Calculated properties

Task: estimate the MACE-MPA-0+D3(BJ) (machine-learned potential) result for MgLi2O2 (P-3m1).
Answer: elastic stiffness constant C44 97.28 GPa, Poisson's ratio (Voigt–Reuss–Hill average) 0.208, aggregate compressional wave velocity V_P 9.131 km s⁻¹, speed of sound (shear waves, polycrystal) 5.543 km s⁻¹ and Debye temperature from elastic constants 892.5 K

Q: What does PBEsol give for CaGaSnH (P3m1)?
A: The elastic stiffness constant C44 is 30.09 GPa, the maximum phonon frequency at Γ (simulation cell) is 1256 cm⁻¹, the Poisson's ratio (Voigt–Reuss–Hill average) is 0.214, the aggregate compressional wave velocity V_P is 4.335 km s⁻¹, the speed of sound (shear waves, polycrystal) is 2.615 km s⁻¹ and the Debye temperature from elastic constants is 319.3 K.

Q: What does MACE-MPA-0 (machine-learned potential) give for V3MoAl2N2 (P3m1)?
A: The elastic stiffness constant C44 is 107.4 GPa, the Poisson's ratio (Voigt–Reuss–Hill average) is 0.306, the aggregate compressional wave velocity V_P is 7.625 km s⁻¹, the speed of sound (shear waves, polycrystal) is 4.030 km s⁻¹ and the Debye temperature from elastic constants is 588.2 K.

Q: What does SevenNet-l3i5 (machine-learned potential) give for WTiN (R3m)?
A: The elastic stiffness constant C44 is 37.91 GPa, the Poisson's ratio (Voigt–Reuss–Hill average) is 0.386, the aggregate compressional wave velocity V_P is 5.256 km s⁻¹, the speed of sound (shear waves, polycrystal) is 2.268 km s⁻¹ and the Debye temperature from elastic constants is 333.7 K.